{"formula": "InZn2Au2AgY3", "sg": "Amm2", "xc": "DFT-r2SCAN", "electrons per atom (filled shells, Zn 3d)": 10, "band centre from the Fermi level (filled shells, Zn 3d) [eV]": -7.23, "electrons per atom (filled shells, In 5s)": 1.3, "band centre from the Fermi level (filled shells, In 5s) [eV]": -5.81, "electrons per atom (filled shells, In 5p)": 2.7, "band centre from the Fermi level (filled shells, In 5p) [eV]": -2.46}
{"formula": "Cu4Ca2Si3P", "sg": "P4mm", "xc": "DFT-r2SCAN", "electrons per atom (filled shells, Cu 3d)": 9.7, "band centre from the Fermi level (filled shells, Cu 3d) [eV]": -3.62, "electrons per atom (filled shells, Si 3p)": 3.5, "band centre from the Fermi level (filled shells, Si 3p) [eV]": -3.28, "electrons per atom (filled shells, P 3p)": 4.3, "band centre from the Fermi level (filled shells, P 3p) [eV]": -4.17}
{"formula": "VTlCs2F6", "sg": "R-3m", "xc": "r2SCAN+U", "electrons per atom (filled shells, V 3d)": 2.9, "band centre from the valence band top (filled shells, V 3d) [eV]": -2.28, "electrons per atom (filled shells, F 2p)": 5.7, "band centre from the valence band top (filled shells, F 2p) [eV]": -4.51}
{"formula": "Ga2PtRh3", "sg": "Pmc21", "xc": "DFT-r2SCAN", "electrons per atom (filled shells, Rh 4d)": 8.3, "band centre from the Fermi level (filled shells, Rh 4d) [eV]": -2.48, "electrons per atom (filled shells, Pt 5d)": 8.9, "band centre from the Fermi level (filled shells, Pt 5d) [eV]": -3.59, "electrons per atom (filled shells, Ga 4s)": 1.1, "band centre from the Fermi level (filled shells, Ga 4s) [eV]": -7.41}
{"formula": "SnZn2BaCl8", "sg": "P-3", "xc": "r2SCAN+rVV10", "electrons per atom (filled shells, Ba 5p)": 6.0, "band centre from the valence band top (filled shells, Ba 5p) [eV]": -12.78, "electrons per atom (filled shells, Zn 3d)": 10, "band centre from the valence band top (filled shells, Zn 3d) [eV]": -6.10, "electrons per atom (filled shells, Sn 5s)": 2.0, "band centre from the valence band top (filled shells, Sn 5s) [eV]": -4.48}
{"formula": "YBi2IrO8", "sg": "Cmmm", "xc": "DFT-r2SCAN", "electrons per atom (filled shells, Ir 5d)": 6.2, "band centre from the Fermi level (filled shells, Ir 5d) [eV]": -4.65, "electrons per atom (filled shells, O 2p)": 4.9, "band centre from the Fermi level (filled shells, O 2p) [eV]": -3.53}
{"formula": "C14H20FNOS", "sg": "P21", "xc": "r2SCAN+rVV10", "electrons per atom (filled shells, N 2p)": 3.4, "band centre from the valence band top (filled shells, N 2p) [eV]": -3.73, "electrons per atom (filled shells, S 3p)": 2.6, "band centre from the valence band top (filled shells, S 3p) [eV]": -4.58, "electrons per atom (filled shells, F 2p)": 5.2, "band centre from the valence band top (filled shells, F 2p) [eV]": -6.08}
{"formula": "AuAg2Y2", "sg": "I4/mmm", "xc": "DFT-r2SCAN", "electrons per atom (filled shells, Y 4d)": 2.2, "band centre from the Fermi level (filled shells, Y 4d) [eV]": -2.40, "electrons per atom (filled shells, Ag 4d)": 9.8, "band centre from the Fermi level (filled shells, Ag 4d) [eV]": -5.20, "electrons per atom (filled shells, Au 5d)": 9.6, "band centre from the Fermi level (filled shells, Au 5d) [eV]": -5.01}